Simulation summary

r²SCAN+rVV10 on rescaled PBEsol geometries run on Co (cobalt) [P63/mmc, #194], (0001) cleavage through a layer of substitutional Ag on Co sites, 4.78 Ag per nm² or 1 per 4 primitive cells of the plane, neutral cell, cut between atomic planes 1.98 Å apart (remark: the same calculation in PBEsol missed its lab check) finished: change in the relaxed work of separation per Ag atom (its segregation energy from the crystal to the new surface, negative if it embrittles) = -1.31 eV, relative change in the relaxed work of separation (from the pure crystal's) = -19.6 %
B2GP-PLYP-D3(BJ)//ωB97X-D3(BJ) run on gas-phase dissociative electron attachment e⁻ + Ru(EtCp)Et(CO) → Ru(EtCp)(CO)⁻ + C2H5 (remark: not checked against measurements) finished: thermochemical threshold energy at 0 K = 1.81 eV